Relaxed structures from a DFT study of the aqueous half-reaction [Cu(NH3)4(H2O)]³⁺ + e⁻ ⇌ [Cu(NH3)4(H2O)]²⁺

They can include metastable forms and fragments. Learned potentials proposed many of the starting structures.

A dissolved species (1 Cu, 16 H, 4 N and 2 O atoms, charge +3, singlet), relaxed in B3LYP-D4 in a continuum of water:
23
pbc="F F F"
Cu 0.011 -0.001 0.029
N -0.826 -1.229 -1.191
H -0.555 -2.201 -1.005
H -1.846 -1.147 -1.093
H -0.568 -1.021 -2.162
N 0.143 -1.392 1.352
H 1 -1.929 1.17
H 0.186 -1.012 2.304
H -0.664 -2.025 1.308
N 0.919 1.199 1.227
H 1.344 1.993 0.736
H 1.668 0.712 1.732
H 0.236 1.559 1.905
N -0.182 1.415 -1.26
H 0.693 1.497 -1.791
H -0.378 2.309 -0.797
H -0.949 1.234 -1.917
O 2.16 -0.677 -0.845
O -2.094 0.666 1.01
H 2.177 -1.035 -1.747
H 2.865 -0.011 -0.835
H -2.725 1.125 0.433
H -2.616 -0.031 1.437

A dissolved species (1 Cu, 14 H, 4 N and 1 O atoms, charge +3, singlet), relaxed in B3LYP-D4 in a continuum of water:
20
pbc="F F F"
Cu -0.19 -0.13 0.161
N -0.775 -1.256 -1.281
H -1.133 -2.141 -0.898
H 0.022 -1.46 -1.898
H -1.514 -0.835 -1.855
N -1.688 1.036 -0.145
H -2.562 0.531 0.052
H -1.689 1.334 -1.129
H -1.665 1.88 0.437
N 0.253 0.872 1.74
H 0.357 1.864 1.494
H -0.504 0.777 2.43
H 1.127 0.566 2.182
N 1.158 -1.425 0.606
H 2.058 -0.95 0.743
H 0.898 -1.905 1.479
H 1.288 -2.135 -0.124
O 1.177 1.173 -1.142
H 2.071 1.324 -0.796
H 1.31 0.88 -2.057

A dissolved species (1 Cu, 14 H, 4 N and 1 O atoms, charge +3, singlet), relaxed in B3LYP-D4 in a continuum of water:
20
pbc="F F F"
Cu 0.004 0.242 0.186
N -1.835 0.61 -0.21
H -2.44 -0.177 0.053
H -1.962 0.775 -1.216
H -2.14 1.446 0.305
N 0.54 1.583 -1.09
H 0.722 1.109 -1.984
H -0.185 2.296 -1.237
H 1.394 2.071 -0.795
N 1.844 -0.05 0.634
H 2.149 0.645 1.33
H 1.989 -0.989 1.022
H 2.439 0.035 -0.199
N -0.552 -0.869 1.657
H -0.809 -1.791 1.28
H -1.368 -0.469 2.137
H 0.184 -0.998 2.36
O 0.08 -1.435 -1.394
H -0.759 -1.874 -1.608
H 0.705 -2.159 -1.23

A dissolved species (1 Cu, 16 H, 4 N and 2 O atoms, charge +3, triplet), relaxed in B3LYP-D4 in a continuum of water:
23
pbc="F F F"
Cu 0.072 -0.049 -0.045
N -1.149 -1.099 1.203
H -0.894 -2.09 1.137
H -1.048 -0.794 2.175
H -2.13 -0.991 0.924
N -1.28 1.466 -0.194
H -1.598 1.755 0.736
H -2.093 1.186 -0.75
H -0.82 2.26 -0.652
N -0.755 -1.03 -1.651
H -1.749 -1.243 -1.526
H -0.652 -0.47 -2.503
H -0.247 -1.91 -1.779
N 0.982 0.952 1.5
H 1.775 0.406 1.848
H 1.333 1.86 1.178
H 0.341 1.121 2.281
O 1.454 -1.606 0.074
O 1.389 0.807 -1.407
H 2.281 -1.375 -0.384
H 1.719 -1.869 0.973
H 0.979 1.345 -2.108
H 2.088 1.368 -1.027

A dissolved species (1 Cu, 16 H, 4 N and 2 O atoms, charge +3, triplet), relaxed in B3LYP-D4 in a continuum of water:
23
pbc="F F F"
Cu 0.065 -0.008 -0.007
N -1.092 -1.049 1.306
H -0.638 -1.955 1.456
H -1.171 -0.56 2.203
H -2.034 -1.2 0.931
N -1.296 1.504 -0.117
H -1.751 1.65 0.789
H -2.017 1.313 -0.82
H -0.798 2.361 -0.379
N -0.797 -1.036 -1.561
H -1.816 -0.932 -1.573
H -0.429 -0.687 -2.452
H -0.584 -2.036 -1.495
N 1.001 0.967 1.539
H 1.538 0.306 2.109
H 1.646 1.657 1.144
H 0.343 1.454 2.155
O 1.53 -1.483 0.141
O 1.308 1.045 -1.309
H 1.64 -2.033 -0.655
H 2.42 -1.137 0.33
H 2.051 0.494 -1.612
H 0.88 1.366 -2.122

A dissolved species (1 Cu, 16 H, 4 N and 2 O atoms, charge +3, triplet), relaxed in B3LYP-D4 in a continuum of water:
23
pbc="F F F"
Cu -0.09 0.036 0.004
N 0.802 -1.529 0.958
H 0.363 -1.651 1.876
H 1.8 -1.34 1.096
H 0.702 -2.398 0.425
N 0.549 1.288 1.499
H -0.062 1.181 2.314
H 0.483 2.257 1.173
H 1.513 1.109 1.792
N 1.592 0.386 -1.093
H 2.003 -0.499 -1.407
H 1.339 0.941 -1.918
H 2.293 0.9 -0.55
N -0.783 -1.182 -1.495
H -1.099 -0.609 -2.283
H -1.582 -1.717 -1.143
H -0.075 -1.837 -1.838
O -1.095 1.685 -0.783
O -1.907 -0.294 0.969
H -1.947 1.466 -1.2
H -0.616 2.218 -1.441
H -2.29 0.52 1.341
H -1.895 -0.932 1.704

A dissolved species with 12 outer waters (1 Cu, 40 H, 4 N and 14 O atoms, charge +3, singlet), relaxed in B3LYP-D4 in a continuum of water:
59
pbc="F F F"
Cu 0.359 0.3 0.233
N -0.614 -0.874 -0.949
H -0.114 -1.765 -1.017
H -1.577 -1.061 -0.615
H -0.678 -0.497 -1.897
N 0.344 -1.11 1.533
H 0.773 -1.952 1.116
H 0.875 -0.862 2.386
H -0.64 -1.292 1.801
N 1.434 1.413 1.369
H 2.299 1.647 0.853
H 1.685 0.946 2.256
H 0.902 2.275 1.589
N 0.348 1.736 -1.054
H 1.206 1.671 -1.612
H 0.339 2.646 -0.586
H -0.466 1.708 -1.7
O 2.433 -0.575 -0.917
O -1.766 1.305 1.14
H 2.228 -0.664 -1.876
H 3.077 0.158 -0.821
H -2.441 1.373 0.425
H -2.097 0.595 1.729
O -0.914 -0.343 -4.455
H -0.035 -0.658 -4.128
H -1.481 -1.129 -4.463
O -3.571 1.275 -0.948
H -3.018 1.456 -1.751
H -4.352 1.844 -1.014
O -0.458 3.582 1.816
H -0.612 3.879 2.725
H -1.084 2.831 1.674
O 1.964 -3.06 0.011
H 2.367 -2.203 -0.275
H 2.684 -3.587 0.389
O 0.986 -3.668 -2.484
H 0.041 -3.87 -2.408
H 1.308 -3.57 -1.555
O 0.263 0.482 5.94
H 0.05 1.426 6.013
H -0.601 0.042 5.895
O -3.415 -1.343 -0.26
H -3.658 -0.438 -0.572
H -3.971 -1.966 -0.751
O 1.505 -1.188 -3.459
H 1.314 -2.12 -3.168
H 2.167 -1.27 -4.163
O -1.808 1.696 -2.945
H -1.884 2.481 -3.507
H -1.53 0.951 -3.545
O -2.464 -1.147 2.267
H -2.963 -1.361 1.443
H -2.995 -1.477 3.007
O 3.857 1.723 -0.291
H 4.745 1.697 0.098
H 3.897 2.42 -0.965
O 1.825 -0.112 3.772
H 1.284 0.104 4.571
H 2.65 -0.502 4.097

A dissolved species with 12 outer waters (1 Cu, 38 H, 4 N and 13 O atoms, charge +3, singlet), relaxed in B3LYP-D4 in a continuum of water:
56
pbc="F F F"
Cu -0.029 0.164 0.422
N -1.854 0.079 -0.156
H -2.27 -0.82 0.129
H -1.938 0.147 -1.186
H -2.359 0.855 0.31
N 0.302 1.526 -0.888
H -0.149 1.305 -1.781
H -0.088 2.41 -0.508
H 1.315 1.635 -1.059
N 1.687 0.518 1.211
H 1.544 1.331 1.838
H 2.025 -0.293 1.753
H 2.38 0.76 0.487
N -0.478 -0.961 1.909
H -1.154 -1.681 1.613
H -0.892 -0.344 2.631
H 0.366 -1.423 2.288
O 0.747 -1.605 -0.9
H -0.011 -2.075 -1.324
H 1.267 -2.301 -0.438
O 2.267 -3.568 0.358
H 3.127 -3.723 -0.065
H 1.845 -4.441 0.399
O 0.707 2.783 2.717
H 0.234 3.268 1.996
H 1.139 3.458 3.261
O -1.385 1.236 3.564
H -1.609 1.309 4.504
H -0.601 1.823 3.42
O -2.361 -2.75 0.535
H -3.267 -3.066 0.665
H -2.154 -2.89 -0.418
O 2.136 -1.985 2.591
H 2.539 -2.325 3.403
H 2.289 -2.662 1.892
O -2.899 2.205 1.51
H -3.796 2.502 1.723
H -2.503 1.874 2.354
O -1.481 -2.678 -2.068
H -1.413 -3.369 -2.744
H -1.759 -1.851 -2.537
O -0.806 3.7 0.628
H -1.669 3.308 0.911
H -0.982 4.629 0.417
O 0.189 0.745 -4.252
H 0.959 0.312 -3.808
H 0.343 1.698 -4.163
O 2.203 -0.533 -2.903
H 1.697 -1.007 -2.189
H 2.699 -1.213 -3.382
O -2.029 -0.198 -3.024
H -2.814 0.021 -3.546
H -1.252 0.179 -3.517
O 3.197 1.304 -1.163
H 3.758 2.009 -1.519
H 3.04 0.667 -1.9
